non-crystalline TiO₂ with 4.1 surface OH groups per square nanometer, reaction OH* + Hacac → acac* + H2O (Hacac = acetylacetone (enol)), 1.46 nm² supercell
functional: rev-vdW-DF2//r2SCAN+rVV10
remark: r2SCAN+rVV10 missed its lab check on barriers; one patch of a glass that a learned potential made
activation barrier from the adsorbed state: 0.01 eV
saddle-point energy relative to the isolated reactants: -0.95 eV

Si-I, V_Si, N↑ − N↓ equivalent to 0 μB at q = 0 and 1 μB at q = -1
functional: r2SCAN
remark: the spin is unsure; the carrier changes its orbital on the way; such barriers missed their lab check, and real ones can be far lower
activation barrier for capture of an electron at charge 0, Marcus model: 0.02 eV
Marcus activation energy for hole capture by the defect in charge state -1: 0.37 eV

gas-phase reaction Mo(EtCp)2H2 → Mo(EtCp)2 + H2
functional: ωB97M-V//PBE0-D3(BJ)
remark: not checked against measurements
enthalpy change of the reaction at 298 K: 106.3 kJ/mol
Gibbs free energy change of the reaction at 298 K and 1 bar: 63 kJ/mol
Gibbs free energy change of the reaction at 500 K and 1 bar: 34 kJ/mol
Gibbs free energy change of the reaction at 700 K and 1 bar: 4 kJ/mol

the gas-phase reaction NbOCl3 → NbOCl2 + Cl
functional: PBE0-D3(BJ)
remark: not checked against measurements
DH_298 (bond dissociation enthalpy): 436.4 kJ/mol
ΔS_rxn at 298 K and 1 bar: 153 J/(mol K)

gas-phase dissociative ionization e⁻ + Ru(allyl)(CO)3 → Ru(allyl)(CO)2 + CO⁺ + 2 e⁻
functional: r2SCAN-D4//ωB97X-D3(BJ)
remark: not checked against measurements
0 K thermochemical threshold energy: 15.24 eV

product complex of the vapor-phase ligand redistribution RuF₅ + BH₃ → RuHF₄ + BH₂F, quartet state
functional: ωB97M-V//ωB97X-D3(BJ)
remark: not checked against measurements
H − H(separated reactants) at 298 K: -256.6 kJ/mol

gaseous CHF2Br, name: bromodifluoromethane
functional: ωB97X-D3(BJ)
zero-point vibrational energy (ZPVE): 0.627 eV
minimum harmonic frequency ω_min: 318 cm-1
harmonic wavenumber of the highest-frequency mode: 3163 cm-1

zinc telluride (ZnTe) (space group F4̄3m), Moᵢ
functional: HSE06
remark: a lower state may be missing; a charge may not be stable; this method missed its lab check
highest stable charge q: 3 e

non-crystalline SiO₂ carrying 4.1 OH per nm² of surface, C atom (in a molecule with no bond to the surface; bonded to 3 H and C) of intact adsorbed BuSH, adsorbate coverage of 0.69 per nm²
functional: r2SCAN ΔSCF on r2SCAN+rVV10 geometries
remark: not checked against measurements; one small patch, and a learned potential made the glass; the surface is metastable, as it has a lower form
core-level C 1s binding-energy shift (relative to C bonded to 3 H and C in gaseous BuSH): -1.12 eV
initial-state part of the C 1s shift (relative to C bonded to 3 H and C in gaseous BuSH): -0.17 eV
final-state (screening) part of the C 1s shift (relative to C bonded to 3 H and C in gaseous BuSH): -0.95 eV

the reaction Al(CH2CHCH2)* → Al* + CH2CHCH2* on Al/Ni-terminated NiAl(110)
functional: harmonic transition-state theory on r2SCAN+rVV10//rev-vdW-DF2
remark: the same calculation in rev-vdW-DF2 missed its lab check on barriers; the saddle has no imaginary mode on a rigid slab
log10 of the forward rate constant in s⁻¹ at 200 °C: -1.2
log10 of the forward rate constant in s⁻¹ at 300 °C: 1.0
log10 of the forward rate constant in s⁻¹ at 400 °C: 2.6
log10 of the backward rate constant in site⁻¹ s⁻¹ at 300 °C and unit coverages: 9.3

bare Ru(0001), ordered monolayer of the sulfonic acid C18H38O3S (R-SO3H → RSO3* + ½ H2, R = octadecyl), 3.17 molecules per nm², 1 per cell
functional: optB88-vdW on rev-vdW-DF2 geometries
remark: not checked against measurements
energy of reaction per attached molecule starting from the unfunctionalised substrate and the gas (negative if downhill): -3.81 eV

[Pt(C₃H₄N₂)(H₂O)₃]2+ (solvent: water), square planar, singlet, ligand bound by 1 ring N, protonated at ring N; ligand, in any protonation state: imidazole
functional: B3LYP-D4/C-PCM with no outer waters
d(O–H) of the most positively charged hydrogen: 0.976 Å
ZPE: 398.6 kJ/mol
platinum coordination number (CN): 4